{"formula": "amorphous mixed oxide of indium, gallium and zinc in the atomic proportions 4:1:1", "case": "O atom (neighbours In at 2.09 Å (which has 4 O), In at 2.14 Å (5 O), In at 2.19 Å (5 O), In at 2.29 Å (6 O); 2.28 Å from the defect) at an O vacancy (charge +2; the missing O was bonded to 4 In; nearest metals In at 2.2 Å, In at 2.4 Å, In at 2.5 Å, In at 2.7 Å and In at 3.6 Å)", "xc": "LAK with a full core hole on r²SCAN geometries", "remark": "such values missed their lab check; a learned potential made the glass", "O K-edge absorption onset shift relative to the same atom without the defect [eV]": -0.02, "ΔE_centroid (O K-edge XAS, relative to the same atom without the defect) [eV]": -0.04}
{"formula": "amorphous mixed oxide of indium, gallium and zinc in the atomic proportions 2:1:2", "case": "O atom (of those within 4 Å) whose 1s level changes most at an O vacancy (charge +2)", "xc": "r²SCAN with half a core hole", "remark": "such values missed their lab check; a learned potential made the glass; some sites include a lasting rearrangement of the glass", "O K-edge XAS onset shift vs. the same atom without the defect (mean of the 3 sites with 2 In and 2 Zn nearest neighbors) [eV]": -0.40, "O K-edge XAS onset shift vs. the same atom without the defect (mean of the 3 sites with 3 In and 1 Zn nearest neighbors) [eV]": 0.09, "mean change in the O K-edge absorption threshold of each atom on introducing the defect, over the 4 O atoms bonded to 1 In, 1 Ga and 1 Zn [eV]": -0.22, "average shift in the center of gravity of the O K-edge absorption spectrum relative to the same atom without the defect (31 sites) [eV]": -0.09, "O K-edge XANES centroid shift vs. the same atom without the defect (min of 31 sites) [eV]": -0.76, "O K-edge XAS center-of-mass shift relative to the same atom with no defect (top of the range over 31 sites) [eV]": 0.56}